Si, Zn–Zn defect pair (Zn_{Si}–Zn_{Si}), charge +1, spin 1/2, about C2h symmetry, nucleus: Si with 4 Si at 2.34 to 2.36 Å, 2.34 Å from the atom with the most spin, mean of 4 alike; DD-PBE0 on HSE06 geometries (remark: probably depends on the cell's size; sensitive to the k-mesh); atomic spin population (Voronoi partitioning): 0.011 electrons